r²SCAN+rVV10 predicts that a top Zr atom (originally bonded to 6 F) carrying 4 I (the surface has 4 F fewer) on β-ZrF4(-111) (1.80 nm² cell) has a Bader charge of the Zr atom of 2.24 e, a total Bader charge of the ligands of -1.95 e, an outward displacement of the Zr atom of 1.28 Å, a length of the Zr atom's shortest bond to the surface of 2.16 Å and a number of the Zr atom's remaining bonds to the surface of 2.
r2SCAN gives Zr on Al's site in GaAl3P4 (space group P-43m) (an ordered alloy) a Bader charge of the Zr atom (defect charge +1) of 1.89 e.